Simulation summary

crystal, symmetry, theory, remark, result, expt.
SiS2, R-3m, vdW-DF-cx, -, volumetric mass density 2.79 g/cm³; formation energy with respect to competing phases 26 meV/atom, SiS2 (Ibam): density = 2020 kg/m³ (298 K)
ErFeZn2, No. 164, DFT (r2SCAN), 4f moments left out, maximum magnetic moment on an individual atom 2.94 μ_B; magnetization 0.46 T; magnitude of the spin polarization at the Fermi level 21 %, -
Cd3MnFe4Ga4S16, No. 111, hybrid DFT (HSE06), -, calculated direct gap Eg^dir 2.13 eV; volumetric mass density 3.69 g/cm³; formation energy with respect to competing phases 47 meV/atom, -
Cr2Si5O12, C2/m, r2SCAN+U, -, magnetization M 0.0 Bohr magnetons per atom, -
Ba2OsC2, No. 139, DFT (r2SCAN), the magnetic order is undecided, magnetization M 0.4 Bohr magnetons per atom, -
Zn4HfN4, Cmcm, DFT (r2SCAN), -, average volume per atom 12 Å3/atom, -
W20AlSi9, I422, DFT (r2SCAN), -, volumetric mass density 15.11 g/cm³; cohesion energy 6.94 eV per atom; density of states at the Fermi level 0.483 per eV per atom, -
NiV2O4, No. 74, r2SCAN+U, -, maximum magnetic moment on an individual atom 1.62 μ_B; magnetization 0.32 T; FM stabilisation energy against the most favourable competing order -59 meV per magnetic atom, -